Sn monomer at an A step (square microfacet) on Ir(111)
functional: transition-state theory on r²SCAN+rVV10
remark: this method missed its lab check on barriers; only a scale, as the barrier is under 3 kT
rate per path of hopping on the terrace (400 °C): 8.9e+10 s⁻¹

a single Rh adatom at a close-packed step of Au(100)
functional: transition-state theory on RPBE with r²SCAN+rVV10's prefactor
remark: the same calculation in r2SCAN+rVV10 missed its lab check on barriers; the adatom is metastable, as it's lower once it enters or rearranges the surface; functionals disagree on its spin
rate per path of hopping on the terrace (25 °C): 4.6e-06 s⁻¹
rate per path of hopping on the terrace (100 °C): 0.018 s⁻¹
rate per path of hopping on the terrace (250 °C): 240 s⁻¹
rate per path of hopping on the terrace (400 °C): 45000 s⁻¹

individual Cr adatom at the Rh(111) B-step with triangular microfacets
functional: transition-state theory on r²SCAN+rVV10 with PBEsol's prefactor
remark: this method missed its lab check on barriers; the slab's magnetism may be an artefact
rate per path of hopping on the terrace (25 °C): 2.8e+10 s⁻¹
rate per path of hopping on the terrace (100 °C): 7e+10 s⁻¹

Ta monomer at an A step (square microfacet) on Pt(111)
functional: transition-state theory on PBEsol
remark: the same calculation in r2SCAN+rVV10 missed its lab check on barriers; the adatom is metastable, as it's lower once it enters or rearranges the surface
rate per path of hopping on the terrace (25 °C): 1.3e+10 s⁻¹
rate per path of hopping on the terrace (100 °C): 4e+10 s⁻¹
rate per path of hopping on the terrace (250 °C): 1.4e+11 s⁻¹

a single Zn adatom at an A step (with a square microfacet) of Hf(0001)
functional: transition-state theory on RPBE with PBEsol's prefactor
remark: the same calculation in r2SCAN+rVV10 missed its lab check on barriers; the slab's magnetism may be an artefact; only a scale, as the barrier is under 3 kT
rate per path of hopping on the terrace (250 °C): 1.2e+11 s⁻¹
rate per path of hopping on the terrace (400 °C): 2.2e+11 s⁻¹